First-principles data

MnAl3 [P42/mnm], -0.8% biaxial strain in the (001) plane
functional: PBEsol
magnetic moment: 0.25 μB/atom

rhombohedral MnZrO3 [R3c], +1.5% biaxial strain in the (0001) plane, other dimensions held
functional: HSE06
magnetic moment: 0.00 μB/atom